Within PBEsol on HSE06 bands + SOC, ZrAuIn (space group F-43m) (-1.5% biaxial strain in the (111) plane) is found to have an electron mobility at 300 K (mean over directions) of 524.9 cm²/(V s), an electron mobility at 300 K (in the strained plane, on average) of 505.5 cm²/(V s), an electron mobility at 300 K (normal to the strained plane) of 563.7 cm²/(V s), a hole mobility at 300 K (mean over directions) of 166.7 cm²/(V s), a hole mobility at 300 K (in the strained plane, on average) of 218.6 cm²/(V s) and a hole mobility at 300 K (normal to the strained plane) of 62.94 cm²/(V s).
BeZn₂O₃ (space group Imm2) was studied in PBEsol on HSE06 bands + SOC, where its electron mobility at 300 K (mean over directions) equals 207.1 cm²/(V s).
Within PBEsol on HSE06 bands + SOC, ZrGeO₄ (space group Cmmm) (uniaxial strain ε = -1.5% along [100]) is found to have an electron mobility at 300 K (mean over directions) of 185.2 cm²/(V s), an electron mobility at 300 K (along the stress) of 185.0 cm²/(V s) and an electron mobility at 300 K (across the stress, on average) of 185.3 cm²/(V s).
Mg₃ZnO₄ (space group Pmm2) was studied in PBEsol on HSE06 bands + SOC, where its electron mobility at 300 K (mean over directions) equals 228.7 cm²/(V s).
InGa₂P₃ (space group I4̄m2) was studied in PBEsol on HSE06 bands + SOC, where its electron mobility at 300 K (mean over directions) equals 2091 cm²/(V s), its electron mobility at 300 K (in the basal plane) equals 2262 cm²/(V s), its electron mobility at 300 K (along c) equals 1750 cm²/(V s), its electron mobility at 300 K (in the strained plane, on average) equals 2262 cm²/(V s), its electron mobility at 300 K (normal to the strained plane) equals 1750 cm²/(V s) and its hole mobility at 300 K (mean over directions) equals 273.1 cm²/(V s).
LiAlC (space group F4̄3m) was studied in PBEsol on HSE06 bands + SOC, where its electron mobility at 300 K (mean over directions) equals 983.0 cm²/(V s) and its hole mobility at 300 K (mean over directions) equals 129.0 cm²/(V s).
Measurements on AlP (phase not stated) find an electron mobility of 80 cm²/(V s) (300 K, maximum (intrinsic or purest) value). Measurements on AlP (sphalerite) find an electron mobility of 80 cm²/(V s) (298 K). Measurements on AlP (zincblende, F-43m) find an electron mobility of 80 cm²/(V s) (300 K, high-purity). Within PBEsol on HSE06 bands + SOC, AlP (space group P4₂/mnm) is found to have an electron mobility at 300 K (mean over directions) of 412.6 cm²/(V s), an electron mobility at 300 K (in the basal plane) of 416.7 cm²/(V s), an electron mobility at 300 K (along c) of 404.3 cm²/(V s), a hole mobility at 300 K (mean over directions) of 127.2 cm²/(V s), a hole mobility at 300 K (in the basal plane) of 158.2 cm²/(V s) and a hole mobility at 300 K (along c) of 65.02 cm²/(V s).
Within PBEsol on HSE06 bands + SOC, MgGa₂SiN₄ (space group Pmm2) is found to have an electron mobility at 300 K (mean over directions) of 566.3 cm²/(V s) and a hole mobility at 300 K (mean over directions) of 19.45 cm²/(V s).
ScAlN₂ (space group R3m) was studied in PBEsol on HSE06 bands + SOC, where its electron mobility at 300 K (mean over directions) equals 35.71 cm²/(V s), its electron mobility at 300 K (in the basal plane) equals 27.06 cm²/(V s), its electron mobility at 300 K (along c) equals 53.03 cm²/(V s), its electron mobility at 300 K (in the strained plane, on average) equals 40.04 cm²/(V s) and its electron mobility at 300 K (normal to the strained plane) equals 27.06 cm²/(V s).
Mg₄SSe₃ (space group Pm3̄m) was studied in PBEsol on HSE06 bands + SOC, where its electron mobility at 300 K (mean over directions) equals 120.8 cm²/(V s), its electron mobility at 300 K (along the stress) equals 120.8 cm²/(V s) and its electron mobility at 300 K (across the stress, on average) equals 120.8 cm²/(V s).
Within PBEsol on HSE06 bands + SOC, WMoS₃Se (space group P3m1) (at 2 GPa) is found to have an electron mobility at 300 K (mean over directions) of 245.4 cm²/(V s), an electron mobility at 300 K (in the basal plane) of 368.0 cm²/(V s), an electron mobility at 300 K (along c) of 0.280 cm²/(V s), a hole mobility at 300 K (mean over directions) of 461.4 cm²/(V s), a hole mobility at 300 K (in the basal plane) of 575.8 cm²/(V s) and a hole mobility at 300 K (along c) of 232.5 cm²/(V s).
rock-salt CaSe (space group Fm3̄m) (uniaxial strain ε = +0.5% along [111]) was studied in PBEsol on HSE06 bands + SOC, where its electron mobility at 300 K (mean over directions) equals 67.67 cm²/(V s), its electron mobility at 300 K (along the stress) equals 67.34 cm²/(V s), its electron mobility at 300 K (across the stress, on average) equals 67.84 cm²/(V s), its hole mobility at 300 K (mean over directions) equals 38.81 cm²/(V s), its hole mobility at 300 K (along the stress) equals 34.57 cm²/(V s) and its hole mobility at 300 K (across the stress, on average) equals 40.93 cm²/(V s).
In2AlN3 (space group P-3m1) (-2.4% biaxial strain in the (0001) plane) was studied in PBEsol on HSE06 bands + SOC, where its electron mobility at 300 K (mean over directions) equals 1398 cm²/(V s), its electron mobility at 300 K (in the strained plane, on average) equals 1322 cm²/(V s), its electron mobility at 300 K (normal to the strained plane) equals 1550 cm²/(V s), its hole mobility at 300 K (mean over directions) equals 34.32 cm²/(V s), its hole mobility at 300 K (in the strained plane, on average) equals 42.52 cm²/(V s) and its hole mobility at 300 K (normal to the strained plane) equals 17.93 cm²/(V s).
Zr₂N₂Se (space group P3̄m1) was studied in PBEsol on HSE06 bands + SOC, where its electron mobility at 300 K (mean over directions) equals 183.2 cm²/(V s), its electron mobility at 300 K (in the basal plane) equals 217.9 cm²/(V s), its electron mobility at 300 K (along c) equals 113.8 cm²/(V s), its hole mobility at 300 K (mean over directions) equals 103.6 cm²/(V s), its hole mobility at 300 K (in the basal plane) equals 128.5 cm²/(V s) and its hole mobility at 300 K (along c) equals 53.74 cm²/(V s).
ScInGa₂N₄ (space group R3̄m) (+2.4% biaxial strain parallel to (0001)) was studied in PBEsol on HSE06 bands + SOC, where its electron mobility at 300 K (mean over directions) equals 431.1 cm²/(V s), its electron mobility at 300 K (in the strained plane, on average) equals 431.9 cm²/(V s), its electron mobility at 300 K (normal to the strained plane) equals 429.5 cm²/(V s), its hole mobility at 300 K (mean over directions) equals 48.30 cm²/(V s), its hole mobility at 300 K (in the strained plane, on average) equals 35.01 cm²/(V s) and its hole mobility at 300 K (normal to the strained plane) equals 74.89 cm²/(V s).
Within PBEsol on HSE06 bands + SOC, B₃PAsSb (space group P3m1) (uniaxial strain ε = +0.8% along [0001]) is found to have an electron mobility at 300 K (mean over directions) of 855.3 cm²/(V s), an electron mobility at 300 K (along the stress) of 887.3 cm²/(V s), an electron mobility at 300 K (across the stress, on average) of 839.3 cm²/(V s), a hole mobility at 300 K (mean over directions) of 2140 cm²/(V s), a hole mobility at 300 K (along the stress) of 706.6 cm²/(V s) and a hole mobility at 300 K (across the stress, on average) of 2857 cm²/(V s).
SrZn₂N₂ (space group P3̄m1) was studied in PBEsol on HSE06 bands + SOC, where its electron mobility at 300 K (mean over directions) equals 835.8 cm²/(V s), its electron mobility at 300 K (in the basal plane) equals 877.3 cm²/(V s), its electron mobility at 300 K (along c) equals 752.8 cm²/(V s), its hole mobility at 300 K (mean over directions) equals 66.33 cm²/(V s), its hole mobility at 300 K (in the basal plane) equals 81.19 cm²/(V s) and its hole mobility at 300 K (along c) equals 36.61 cm²/(V s).
In the lab, Al0.5Ga0.5N (alloy, P63mc) shows an electron mobility of 74 cm²/(V s) (film, 4.4e+18 carriers per cm³, n-type, Si-In co-doped). In the lab, Al0.5Ga0.5N (alloy, wurtzite, P63mc) shows a hole mobility of 2.7 cm²/(V s) (film, 2.2e+17 carriers per cm³, p-type, Mg-doped, on AlN/sapphire template). Within PBEsol on HSE06 bands + SOC, GaAlN₂ (space group R3̄m) (uniaxial strain ε = +2.25% along [0001]) is found to have an electron mobility at 300 K (mean over directions) of 509.8 cm²/(V s), an electron mobility at 300 K (along the stress) of 500.5 cm²/(V s), an electron mobility at 300 K (across the stress, on average) of 514.4 cm²/(V s), a hole mobility at 300 K (mean over directions) of 31.24 cm²/(V s), a hole mobility at 300 K (along the stress) of 7.592 cm²/(V s) and a hole mobility at 300 K (across the stress, on average) of 43.06 cm²/(V s).
In experiments on unstrained CdTe (F-43m), the hole mobility is 100 cm²/(V s) (maximum value). In experiments on unstrained CdTe (zincblende, F-43m), the electron mobility is 1100 cm²/(V s). Within PBEsol on HSE06 bands + SOC, sphalerite-type CdTe (-2% biaxial strain parallel to (111)) is found to have an electron mobility at 300 K (mean over directions) of 1226 cm²/(V s), an electron mobility at 300 K (in the strained plane, on average) of 1209 cm²/(V s), an electron mobility at 300 K (normal to the strained plane) of 1261 cm²/(V s), a hole mobility at 300 K (mean over directions) of 171.3 cm²/(V s), a hole mobility at 300 K (in the strained plane, on average) of 220.1 cm²/(V s) and a hole mobility at 300 K (normal to the strained plane) of 73.69 cm²/(V s).
Within PBEsol on HSE06 bands + SOC, B4 MgSe (uniaxial strain ε = -0.75% along [112̄0]) is found to have an electron mobility at 300 K (mean over directions) of 298.1 cm²/(V s), an electron mobility at 300 K (along the stress) of 304.2 cm²/(V s), an electron mobility at 300 K (across the stress, on average) of 295.0 cm²/(V s), a hole mobility at 300 K (mean over directions) of 16.44 cm²/(V s), a hole mobility at 300 K (along the stress) of 15.07 cm²/(V s) and a hole mobility at 300 K (across the stress, on average) of 17.12 cm²/(V s).
AlTe (space group R3̄m) (+0.75% biaxial strain parallel to (0001)) was studied in PBEsol on HSE06 bands + SOC, where its electron mobility at 300 K (mean over directions) equals 89.60 cm²/(V s), its electron mobility at 300 K (in the strained plane, on average) equals 79.33 cm²/(V s), its electron mobility at 300 K (normal to the strained plane) equals 110.2 cm²/(V s), its hole mobility at 300 K (mean over directions) equals 212.4 cm²/(V s), its hole mobility at 300 K (in the strained plane, on average) equals 101.6 cm²/(V s) and its hole mobility at 300 K (normal to the strained plane) equals 434.0 cm²/(V s).
Within PBEsol on HSE06 bands + SOC, InAl₃As₄ (space group I4̄2m) is found to have an electron mobility at 300 K (mean over directions) of 408.3 cm²/(V s), an electron mobility at 300 K (in the basal plane) of 444.3 cm²/(V s), an electron mobility at 300 K (along c) of 336.4 cm²/(V s), a hole mobility at 300 K (mean over directions) of 201.1 cm²/(V s), a hole mobility at 300 K (in the basal plane) of 215.7 cm²/(V s) and a hole mobility at 300 K (along c) of 171.9 cm²/(V s).
TiRuAl₂ (space group F4̄3m) (+2.4% biaxial strain parallel to (001)) was studied in PBEsol on HSE06 bands + SOC, where its electron mobility at 300 K (mean over directions) equals 73.40 cm²/(V s), its electron mobility at 300 K (in the strained plane, on average) equals 83.52 cm²/(V s) and its electron mobility at 300 K (normal to the strained plane) equals 53.16 cm²/(V s).
Within PBEsol on HSE06 bands + SOC, B3 BeSe is found to have an electron mobility at 300 K (mean over directions) of 480.8 cm²/(V s), an electron mobility at 300 K (in the strained plane, on average) of 480.8 cm²/(V s), an electron mobility at 300 K (normal to the strained plane) of 480.8 cm²/(V s), a hole mobility at 300 K (mean over directions) of 241.8 cm²/(V s), a hole mobility at 300 K (in the strained plane, on average) of 241.8 cm²/(V s) and a hole mobility at 300 K (normal to the strained plane) of 241.8 cm²/(V s).